First-principles data

formula	space group	system	functional	result
ScAgZnAl	F-43m, No. 216	(001) plane strained biaxially by +1%	GGA-PBEsol	average volume per atom 16.7 Å³ per atom
Li$_{2}$SrPbSb$_{2}$	P-3m1, No. 164	-	TASK	hole conductivity effective mass (directional harmonic mean) 0.292 m0; optical transition energy (median) 2.795 eV